Compound, Case, Functional, Remark, Formal-charge ionic polarization [μC/cm²]
Ruddlesden-Popper form of Ca4Zr3O10, "(001) film at +2% biaxial strain, space group Pc, the ideal Ruddlesden-Popper cell's axes a ≤ b", r2SCAN+rVV10, not checked against measurements; the Ruddlesden-Popper cell can't hold tilts that may lower it, 21.7
anatase TiO2 with 1 B for Ti and 1 Ta for Ti in 16 formula units, "lowest arrangement found, stress-free, space group P1, the ideal anatase cell's axes a ≤ b", DFT-LDA, "not checked against measurements; the cell is polar, so this may be a frozen ferroelectric's response; includes local shifts around the defects", 11.3
"perovskite BaTiO3:Zn,Nb (1 Zn_Ti + 2 Nb_Ti per 8 f.u.)", "lowest arrangement found, stress-free, space group Cm, pseudocubic axes a ≤ b ≤ c", r2SCAN+rVV10, "not checked against measurements; the cell is polar, so this may be a frozen ferroelectric's response; includes local shifts around the defects", 17.6
rutile TiO2 supercell (16 formula units) with 1 Zn and 2 Ta substituting for Ti atoms, "lowest arrangement found, stress-free, space group Cm, the ideal rutile cell's axes a ≤ b", r2SCAN+rVV10, "not checked against measurements; the rutile cell can't hold a distortion that may lower it; functionals disagree on how polar it is; the cell is polar, so this may be a frozen ferroelectric's response; undoped rutile TiO2 comes out much too soft; includes local shifts around the defects", 3.2
In-doped anatase TiO2 with 1 In on the Ti sublattice and 1 H at interstitial sites per 16 f.u., "lowest arrangement found, stress-free, space group Pm, the ideal anatase cell's axes a ≤ b", DFT-LDA, "not checked against measurements; the cell is polar, so this may be a frozen ferroelectric's response; includes local shifts around the defects", 1.5
"perovskite CaTiO3:In,Nb (1 In_Ti + 1 Nb_Ti per 8 f.u.)", "lowest arrangement found, stress-free, space group P1, pseudocubic axes a ≤ b ≤ c", DFT (PBEsol), "not checked against measurements; the cell is polar, so this may be a frozen ferroelectric's response; includes local shifts around the defects", 10.7
"SrTiO3 (perovskite, 8 f.u. cell, 4 Ca in place of Sr, 4 Zr in place of Ti)", "one quasi-random cell, stress-free, space group P1, pseudocubic axes a ≤ b ≤ c", r2SCAN+rVV10, "not checked against measurements; the perovskite cell's tilts and polarity may come from its cation order; the cell is polar, so this may be a frozen ferroelectric's response; omits the quantum motion that keeps real SrTiO3 non-polar; includes local shifts around the defects", 6.9
Ca-doped rock-salt BaO (4 Ca replacing Ba in 16 formula units), "one quasi-random cell, stress-free, space group P1, pseudocubic axes a ≤ b ≤ c", DFT (PBEsol), "not checked against measurements; the cell is polar, so this may be a frozen ferroelectric's response; includes local shifts around the defects", 16.8